DFT results

[mBJ] 15R-silicon carbide, (0001) in-plane biaxial strain of +0.5%: electron effective mass = 0.38 m_e [lab value: unstrained SiC (15R, R3m): electron mass 1 m_e]